Within r2SCAN, Ir2V5Nb in P-4m2 is found to have an average interband dielectric loss factor ε″ over the 800–2500 nm band of 63.
Ga2AgNi2 in P4/mbm was studied in r2SCAN, where its average interband dielectric loss factor ε″ over the 800–2500 nm band equals 22.
IrCo4Fe3 in P4/mmm was studied in r2SCAN, where its average interband dielectric loss factor ε″ over the 800–2500 nm band equals 33.
Within r2SCAN, In2Au4Ag3 in C2/m is found to have an average interband dielectric loss factor ε″ over the 800–2500 nm band of 23.
Within r2SCAN, Ru5V2P in Pbam is found to have an average interband dielectric loss factor ε″ over the 800–2500 nm band of 45.
Tc3W2Sc in P4/mmm was studied in r2SCAN, where its average interband dielectric loss factor ε″ over the 800–2500 nm band equals 36.
SnAuP2 in C2/m was studied in r2SCAN, where its average interband dielectric loss factor ε″ over the 800–2500 nm band equals 15.
Within r2SCAN, FeMnZr in Imma is found to have an average interband dielectric loss factor ε″ over the 800–2500 nm band of 39.
Within r2SCAN, Sc4CO3 in Pm-3m is found to have an average interband dielectric loss factor ε″ over the 800–2500 nm band of 11.
YZrPSe in R3m was studied in r2SCAN, where its average interband dielectric loss factor ε″ over the 800–2500 nm band equals 33.
Ga6Ce in P4/nbm was studied in r2SCAN, where its average interband dielectric loss factor ε″ over the 800–2500 nm band equals 45.
Within r2SCAN, PdNi2Zr in P4/mmm is found to have an average interband dielectric loss factor ε″ over the 800–2500 nm band of 19.
Within r2SCAN, CaIrSi2 in Cmcm is found to have an average interband dielectric loss factor ε″ over the 800–2500 nm band of 22.
InPd6Sc in P4/mmm was studied in r2SCAN, where its average interband dielectric loss factor ε″ over the 800–2500 nm band equals 32.
Ga5PdY3 in P-62m was studied in r2SCAN, where its average interband dielectric loss factor ε″ over the 800–2500 nm band equals 24.
Ga2Rh3Sc in P-3m1 was studied in r2SCAN, where its average interband dielectric loss factor ε″ over the 800–2500 nm band equals 24.
Ir3Mg2Ge2 in R-3m was studied in r2SCAN, where its average interband dielectric loss factor ε″ over the 800–2500 nm band equals 20.
Al2NiHf in Cmcm was studied in r2SCAN, where its average interband dielectric loss factor ε″ over the 800–2500 nm band equals 29.
Within r2SCAN, Sn2Ba2Ge in C2/m is found to have an average interband dielectric loss factor ε″ over the 800–2500 nm band of 20.
Ta2Y2GeSi in P4mm was studied in r2SCAN, where its average interband dielectric loss factor ε″ over the 800–2500 nm band equals 19.
Y4CSe3 in Cmmm was studied in r2SCAN, where its average interband dielectric loss factor ε″ over the 800–2500 nm band equals 13.
Within r2SCAN, Au4Pd2Ba3 in C2/m is found to have an average interband dielectric loss factor ε″ over the 800–2500 nm band of 11.
La2Ga3Si in P-6m2 was studied in r2SCAN, where its average interband dielectric loss factor ε″ over the 800–2500 nm band equals 16.
MgRhSn2 in Cmcm was studied in r2SCAN, where its average interband dielectric loss factor ε″ over the 800–2500 nm band equals 24.
Zn6Au5Ag in Immm was studied in r2SCAN, where its average interband dielectric loss factor ε″ over the 800–2500 nm band equals 18.
Within r2SCAN, Sc6C2Sb3 in I4/mmm is found to have an average interband dielectric loss factor ε″ over the 800–2500 nm band of 13.
Within r2SCAN, InV4GeC2 in P-6m2 is found to have an average interband dielectric loss factor ε″ over the 800–2500 nm band of 36.
Within r2SCAN, Rh4NiMn5 in P4/mmm is found to have an average interband dielectric loss factor ε″ over the 800–2500 nm band of 31.
Within r2SCAN, AlB2-type CaGa2 in P6/mmm is found to have an average interband dielectric loss factor ε″ over the 800–2500 nm band of 11.
InPd4La2Sb3 in P-4m2 was studied in r2SCAN, where its average interband dielectric loss factor ε″ over the 800–2500 nm band equals 25.
Within r2SCAN, AuPt4La2Sb3 in P-4m2 is found to have an average interband dielectric loss factor ε″ over the 800–2500 nm band of 27.
Within r2SCAN, Zn4CuLa2Ge3 in P-4m2 is found to have an average interband dielectric loss factor ε″ over the 800–2500 nm band of 28.